First-principles data

| Crystal | Symmetry | Case | Functional | Remark | Result |
|---|---|---|---|---|---|
| WTiO4 | Pmn21 | +1.2% shear strain between [010] and [001] | PET-MAD-S 1.6 (machine-learned potential) | - | strain energy per atom 1.213 meV per atom; shear stress component 3.022 GPa |
| MgGeN2 | R-3m | - | DFT (PBEsol) | - | volume 9.5 A^3/atom |
| orthorhombic CdSSeZn | I2_12_12_1, #24 | - | MACE-MPA-0 (machine-learned potential) | - | E_f -0.69 eV per atom |
| tetragonal Fe2CoNi intermetallic | P4/mmm, #123 | - | DFT-LDA | without LO-TO splitting | highest-frequency Γ mode without LO–TO splitting 260 cm⁻¹ |
| monoclinic Al2AsP | Cm, #8 | in the Ga2PAs lattice | PBEsol+D3(BJ) | - | reciprocal of the direction-averaged inverse hole effective mass 0.281 m_0 |
| monoclinic Co2NiCu intermetallic | Cm, #8 | - | DFT (PBEsol) | - | E_f 0.08 eV per atom |
| rhombohedral AlInO3 (aluminum indium oxide) | R3c, #161 | - | r2SCANh | - | calculated band gap 3.94 eV |
| HfTiO4 | Pc | -1.5% uniaxial strain along [001] | HSE06 hybrid DFT | - | calculated minimum direct energy gap 5.141 eV |